Calculated properties

| Formula | Symmetry | Theory | Highest principal lattice thermal conductivity (LTC) at 300 K from an r2SCAN phonon BTE calculation [W/m-K] |
|---|---|---|---|
| langasite-type NbAl3Sr3Si2O14 | - | DFT (r2SCAN) | 3.69 |
| monoclinic LaP2 | No. 9 | DFT (r2SCAN) | 3.19 |